{"formula": "pristine monoclinic HfO₂(1̄11)", "case": "C atom (bonded to H and 2 C; one of 4 alike) of intact adsorbed MgCp2, adsorbed at an areal density of 0.76/nm²", "xc": "HSE06 ΔSCF on r²SCAN+rVV10 geometries", "remark": "not checked against measurements; partly dissociated, with a bond stretched by over 18%", "ΔE_B(C 1s) relative to C bound to H, 2 C and Mg in the free Mg(C5H5)2 molecule [eV]": -0.78}
{"formula": "hydroxylated α-Al₂O₃(0001) termination with 15.3 μ-OH/nm²", "case": "C atom (in a molecule with no bond to the surface; bonded to 3 H and C) of intact adsorbed Pt(MeCp)Me3, adsorbed at an areal density of 0.73/nm²", "xc": "HSE06 ΔSCF on r²SCAN+rVV10 geometries", "remark": "not checked against measurements", "core-level C 1s binding-energy shift (relative to C bonded to 3 H and C in gaseous Pt(MeCp)Me3) [eV]": -1.00}
{"formula": "pristine monoclinic ZrO₂(001)", "case": "C atom (in C2H5O; bonded to 3 H and C) of reacted EtOH (split into C2H5O (on Zr) and H (on O)), adsorbed at an areal density of 0.93/nm²", "xc": "HSE06 ΔSCF on r²SCAN+rVV10 geometries", "remark": "not checked against measurements; the surface is metastable, as it has a lower form; other products may be lower", "ΔBE(C 1s) relative to the C bonded to 3 H and C in gaseous C2H5OH [eV]": -0.69}
{"formula": "hydroxylated wurtzite ZnO(0001), with 5.6 bridging OH per nm²", "case": "C atom (bonded to H, 2 C and Hf) of intact adsorbed HfCp(NMe2)3, coverage 0.92 per nm²", "xc": "HSE06 ΔSCF on r²SCAN+rVV10 geometries", "remark": "not checked against measurements; the slab has an unscreened polarization field; partly dissociated, with a bond stretched by over 18%; a bond of the surface opens", "C 1s binding energy shift relative to C bonded to H, 2 C and Hf in gas-phase HfCp(NMe2)3 [eV]": -3.75}
{"formula": "O-covered Ir(111) (0.25 ML, fcc sites, 2×2)", "case": "C atom (in C7H9Ru; bonded to 3 H and C) of the adsorbed product of the step Ru(EtCp)2 → Ru(EtCp)* + EtCp*, adsorbed at an areal density of 0.98/nm²", "xc": "r²SCAN ΔSCF on r²SCAN+rVV10 geometries", "remark": "not checked against measurements; the product may have lower forms", "core-level C 1s binding-energy shift (relative to C bonded to 3 H and C in gaseous Ru(EtCp)2, after adding the adsorbate-free surface's work function) [eV]": 0.12, "initial-state part of the C 1s shift (relative to C bonded to 3 H and C in gaseous Ru(EtCp)2, after adding the adsorbate-free surface's work function) [eV]": 1.68, "final-state (screening) part of the C 1s shift (relative to C bonded to 3 H and C in gaseous Ru(EtCp)2, after adding the adsorbate-free surface's work function) [eV]": -1.56}
{"formula": "dehydrated a-SiO₂ (strained, exposed Si sites, 1.4 free OH nm⁻²)", "case": "C atom (in C6H16NSi; bonded to H, N and 2 C; one of 2 alike) of reacted SiH3(NiPr2) (split into C6H16NSi (on O) and H (on Si)), adsorbed at an areal density of 0.69/nm²", "xc": "r²SCAN ΔSCF on r²SCAN+rVV10 geometries", "remark": "not checked against measurements; one small patch, and a learned potential made the glass; the surface is metastable, as it has a lower form; other products may be lower", "core-level C 1s binding-energy shift (relative to C bonded to H, N and 2 C in gaseous SiH3(NiPr2)) [eV]": -0.16}
{"formula": "β-Si3N4(0001) with 6.0 NH2 and 6.0 NH per nm²", "case": "C atom (in C2CoNO3; bonded to O and Co; one of 2 alike) of the adsorbed product of the step Co(CO)3(NO) → Co(CO)2(NO)* + CO, coverage 0.67 per nm²", "xc": "PBEsol ΔSCF on r²SCAN+rVV10 geometries", "remark": "not checked against measurements; the product may have lower forms; less sure, as electrons probably drifted into a level that the hole pulls down", "C 1s core-electron binding energy shift (ΔCEBE) relative to the C with bonded neighbours O and Co in Co(CO)₃(NO) vapour [eV]": -2.97}
{"formula": "Si(100)(2×1) with 0.5 ML NH₂ and 0.5 ML H paired on each dimer, with NH₂ confined to one side of the row", "case": "C atom (in CO2; bonded to 2 O, and to Si of the surface) of reacted CO2 (inserted into a surface Si-Si bond), adsorbed at an areal density of 0.85/nm²", "xc": "PBEsol ΔSCF on r²SCAN+rVV10 geometries", "remark": "not checked against measurements; other products may be lower; less sure, as electrons probably drifted into a level that the hole pulls down", "C 1s CLS relative to C coordinated to 2 O in an isolated CO₂ molecule [eV]": -5.89}
{"formula": "hydroxylated hexagonal La₂O₃(0001) (10.0 OH/nm²)", "case": "C atom (bonded to N and 2 C) of intact adsorbed aniline, adsorbed at an areal density of 0.83/nm²", "xc": "r²SCAN ΔSCF on r²SCAN+rVV10 geometries", "remark": "not checked against measurements; one of several forms of this termination; the surface is metastable, as it has a lower form; a bond of the surface opens; a little less sure, as it converged slowly", "C 1s core-electron binding energy shift (ΔCEBE) relative to C bonded to N and 2 C in an isolated aniline molecule [eV]": -1.02, "final-state (screening) part of the C 1s shift (relative to C bonded to N and 2 C in gaseous aniline) [eV]": -1.12}
{"formula": "SiO₂/4H-SiC stack with (0001) and (000-1) interfaces", "case": "C atom (bonded to 3 Si at 1.77 to 1.78 Å; 2.1 Å from the defect's centre; 5.7 Å into the 4H-SiC from the interface at the C face (000-1) of 4H-SiC) (the higher in binding energy of 2 such) at a Si vacancy (charge -3; spin moment 1 μB; 6.4 Å into the 4H-SiC from the interface at the C face (000-1) of 4H-SiC) in a stack", "xc": "HSE06 ΔSCF", "remark": "atoms' shifts narrowly missed their lab check; one small model of the interface; the mean of any spin-split line", "ΔBE(C 1s) vs. the interior average of defect-free 4H-SiC [eV]": -3.09}
{"formula": "clean NiSi(010) (Pnma setting, b the shortest axis)", "case": "C atom (bonded to H and 2 C, and to Si of the surface; one of 2 alike) of intact adsorbed CoCp(CO)2, adsorbed at an areal density of 0.89/nm²", "xc": "r²SCAN ΔSCF on r²SCAN+rVV10 geometries", "remark": "not checked against measurements; the thin slab distorts; the surface is metastable, as it has a lower form; partly dissociated, with a bond stretched by over 18%", "core-level C 1s binding-energy shift (relative to C bonded to H, 2 C and Co in gaseous CoCp(CO)2, after adding the adsorbate-free surface's work function) [eV]": -2.39, "initial-state part of the C 1s shift (relative to C bonded to H, 2 C and Co in gaseous CoCp(CO)2, after adding the adsorbate-free surface's work function) [eV]": -0.06, "final-state (screening) part of the C 1s shift (relative to C bonded to H, 2 C and Co in gaseous CoCp(CO)2, after adding the adsorbate-free surface's work function) [eV]": -2.33}
{"formula": "clean Rh(111)", "case": "C atom (in C8H13Pt; bonded to 3 H and Pt; C-Pt 2.02 Å) of the adsorbed product of the step Pt(MeCp)Me3 → Pt(MeCp)Me2* + Me*, adsorbed at an areal density of 1.01/nm²", "xc": "PBEsol ΔSCF on r²SCAN+rVV10 geometries", "remark": "not checked against measurements; the product may have lower forms", "C 1s BE shift (adsorbate-free surface WF added, ref. C bonded to 3 H and Pt in MeCpPtMe3 gas) [eV]": -0.78}
{"formula": "TiN(111) with a mixed O/OH termination (O:OH = 2:1) filling all sites of the next N layer", "case": "C atom (in C2H6In; bonded to 3 H and In; one of 2 alike) of the adsorbed product of the step O-H* + InMe3 → O-InMe2* + CH4, adsorbed at an areal density of 1.08/nm²", "xc": "r²SCAN ΔSCF on r²SCAN+rVV10 geometries", "remark": "not checked against measurements; an idealized termination; the product may have lower forms; the hole is probably overscreened in this small cell", "chemical shift ΔE_b of the C 1s core level, vacuum-referenced by adding the adsorbate-free surface's work function, relative to C bound to 3 H and In in an isolated In(CH3)3 molecule [eV]": -1.43, "final-state (screening) part of the C 1s shift (relative to C bonded to 3 H and In in gaseous InMe3, after adding the adsorbate-free surface's work function) [eV]": -1.47}
{"formula": "clean Cu₂O(111)", "case": "C atom (in CH3; bonded to 3 H, and to Cu of the surface) of reacted Hf(MeCp)2Me(OMe) (split into C13H17HfO (on O) and CH3 (on Cu)), adsorbed at an areal density of 0.81/nm²", "xc": "PBEsol ΔSCF on r²SCAN+rVV10 geometries", "remark": "not checked against measurements; another termination may be more stable; the surface is metastable, as it has a lower form; includes a rearrangement of the slab; other products may be lower", "core-level C 1s binding-energy shift (relative to C bonded to 3 H and Hf in gaseous Hf(MeCp)2Me(OMe)) [eV]": -0.26}
{"formula": "O-covered Mo(110) (0.50 ML, threefold sites, 2×1)", "case": "C atom (in C3H7O; bonded to 3 H and C; one of 2 alike) of reacted Ti(OiPr)4 (split into C9H21O3Ti (on Mo and O) and C3H7O (on Mo)), adsorbed at an areal density of 0.55/nm²", "xc": "PBEsol ΔSCF on r²SCAN+rVV10 geometries", "remark": "not checked against measurements; other products may be lower", "core-level C 1s binding-energy shift (relative to C bonded to 3 H and C in gaseous Ti(OiPr)4, after adding the adsorbate-free surface's work function) [eV]": -0.28}
{"formula": "amorphous Ta₂O₅ with a surface OH density of 4.7 nm⁻²", "case": "C atom (in C6H18N3Ti; bonded to 3 H and N; one of 6 alike) of the adsorbed product of the step O-H* + Ti(NMe2)4 → O-Ti(NMe2)3* + HNMe2, adsorbed at an areal density of 0.79/nm²", "xc": "HSE06 ΔSCF on r²SCAN+rVV10 geometries", "remark": "not checked against measurements; one small patch, and a learned potential made the glass; the surface is metastable, as it has a lower form; the product may have lower forms", "ΔBE(C 1s) referenced to C with 3 H neighbors and one N neighbor in gaseous Ti(NMe2)4, 8-atom average [eV]": -0.80}